{"formula": "oxygen at the asymmetric Σ75 (3 -4 0)/(2 -11 10) grain boundary with 52.2° misorientation in body-centered cubic molybdenum", "case": "lowest-energy configuration found, 2.69 solute atoms/nm²", "xc": "LAK + Landauer transport", "remark": "the same calculation in r2SCAN missed its lab check on pure metals' clean boundaries; the solute changed the boundary's structure", "specific resistance added to the clean boundary's [fΩ m²]": 0.123, "specific resistance [fΩ m²]": 1.12, "mean electron reflection probability (incident from the (3 -4 0) grain) [%]": 56.4, "mean electron reflection probability (incident from the (2 -11 10) grain) [%]": 55.7, "Landauer conductance per area [×10¹⁵ S/m²]": 0.4994}